Calculated properties

[HSE06 (relaxed in HSE06)] H_i defect in amorphous In-Ga-Zn oxide, cation ratio In:Ga:Zn = 1:3:6, mean over samples (remark: a learned potential made the glass; not checked against measurements; the RPA puts such levels lower in energy; some of its traps are shallow in r2SCAN, and may ionise in a larger cell): trap depth below E_C of the (+1/-1) level, with the energetically preferred site taken for each charge = -0.31 eV